First-principles data

Q: What does GGA-PBEsol give for Ir3Zn (space group P-6m2)?
A: The min. optical phonon freq. at Γ (imag. as negative) is 73.23 cm-1.

Q: What does PET-MAD-S 1.6 (machine-learned potential) give for the (100) surface of Pd4CuSn (space group C2/m) (9.0 Å film)?
A: The surface energy γ is 1.30 J m-2.

Task: estimate the r²SCAN result for a neutral Cd monovacancy in CdAl₂SnO₆ (space group R3) (40-atom supercell).
Answer: total spin magnetic moment of the cell 2 μ_B and maximum site-projected spin moment 0.371 μ_B

Task: estimate the MACE-MPA-0 (machine-learned potential) result for As substituting for N (site 3 of 7) in Sc4In3N7 (space group Imm2) (1 in 14).
Answer: energy of substitution 3.36 eV

Task: estimate the LDA result for the (0001) surface of HfPd3 (space group R-3m) (4.6 Å film) (remark: doubtful: it includes the strain energy of another functional's geometry).
Answer: surface energy γ 2.00 J m-2

Task: estimate the HSE result for Co incorporated on the Ni sublattice in SrCuNiP₂ (space group I-4m2) (substituted fraction x = 1/5).
Answer: DOS near E_F (about ±0.4 eV) 0.248 states/eV per atom

Task: estimate the r²SCAN result for Cs₂BaZn₂S₄ (space group C2/m).
Answer: formation energy from the elements -1.45 eV/atom

Q: What does GGA-PBEsol give for ScNiAlN (100) (space group P4/nmm) (slab thickness = 5.0 Å)?
A: The work function Φ is 3.73 eV.

Task: estimate the AM05 result for Ag substituting for Ca in Sr2CaMoO6 (space group P21/c) (1 in 4).
Answer: total spin magnetic moment of the cell 0.959 μ_B and maximum site-projected spin moment 0.359 μ_B

Task: estimate the HSE06+SOC result for Ni incorporated on the Rh sublattice in a sheet of RhSbS₃ (substituted fraction x = 1/8) (remark: doubtful).
Answer: total spin magnetic moment of the cell 2.995 μ_B

Q: What does r²SCAN give for F substituting for O (site 6 of 8) in HfTi2GeO8 (space group Pmm2) (1 in 32)?
A: The a-axis length is 3.795 Å, the lattice parameter b is 3.841 Å, the c is 9.797 Å, the average bond length at the dopant site (5 nearest neighbors) is 2.272 Å and the relative change in volume per atom is 0.495 %.

Q: What does HSE give for the neutral Au self-interstitial in MnAu₁₄Ge (space group Amm2) (32-atom supercell)?
A: The DOS near E_F (about ±0.4 eV) is 0.253 states/eV per atom, the spin polarization near E_F is 0.47 %, the total spin magnetic moment of the cell is 9.078 μ_B and the maximum site-projected spin moment is 4.493 μ_B.

Q: What does HSE give for CrAg₈ (001) (space group I4/mmm) (slab thickness = 8.1 Å)?
A: The computed band gap E_g is 0.00 eV.

Q: What does r²SCAN give for Se incorporated on the O sublattice in delafossite copper indium oxide (substituted fraction x = 1/14)?
A: The a-axis length is 3.352 Å, the c is 17.68 Å, the mean dopant–nearest-neighbour distance is 2.105 Å and the relative change in volume per atom is 4.901 %.

Task: estimate the r²SCAN result for Ba₂In₃GaO₈ (space group R-3m).
Answer: formation energy from the elements -2.14 eV/atom

Task: estimate the r²SCAN result for HfZr2 (space group P-62m).
Answer: DOS near E_F (about ±0.4 eV) 0.949 states/eV per atom

Task: estimate the MACE-MPA-0 (machine-learned potential) result for Zn substituting for Al in In2AlSb3 (space group P1) (1 in 6).
Answer: energy of substitution -0.14 eV

Task: estimate the HSE result for ordered AlP₀.₈As₀.₂ (010) (space group Cm) (slab thickness = 7.8 Å).
Answer: mean NN distance 2.341 Å, distance between the top and bottom atomic planes of the slab 6.462 Å and minimum interatomic distance 2.317 Å

Q: What does PET-MAD-S 1.6 (machine-learned potential) give for the (10-11) surface of Li2ZrF6 (space group P-31m) (12.6 Å film)?
A: The surface energy γ is 0.48 J m-2.

Q: What does r²SCAN give for Y₄In₂O (space group I4/mmm)?
A: The a-axis length is 4.631 Å and the c is 16.45 Å.

Task: estimate the GGA-PBEsol result for Au₃Cu₇Ga₄ (space group P-1).
Answer: DOS near E_F (about ±0.4 eV) 0.296 states/eV per atom

Task: estimate the SCAN+rVV10 result for Al incorporated on the As sublattice in Fe₃As (space group Pm-3n) (substituted fraction x = 1/8) (remark: doubtful).
Answer: total spin magnetic moment of the cell 61.11 μ_B

Task: estimate the r2SCAN+D3(BJ) result for Ru incorporated on the In sublattice in zincblende indium(III) arsenide (substituted fraction x = 1/16).
Answer: energy of substitution 2.23 eV

Q: What does r2SCAN+SOC give for β-tungsten diphosphide (100) (slab thickness = 7.9 Å) (remark: doubtful: it includes the strain energy of another functional's geometry)?
A: The surface energy γ is 2.56 J m-2.